Computed values

BaAl2Ga2O7 (space group P63/m) (under an applied pressure of 4.5 GPa) was studied in rev-vdW-DF2, where its hole mass (harmonic mean over directions) equals 2.156 m_e.